1. α-cristobalite SiO₂(101) surface with 4.9 single silanol groups per nm², band of the umbrella of CH3 bonded to O (2 modes per cell) at the reacting site after the step O-Hf(OMe)3* + H2S → O-Hf(OMe)2(SH)* + MeOH (earlier: Hf(OMe)4 monomer binds at O-H and loses OMe as MeOH), cell area 1.6 nm²: GGA-PBEsol (remark: such values missed their lab check in r2SCAN+rVV10; the product may have lower forms) intensity-weighted band centre (harmonic) 1409 cm⁻¹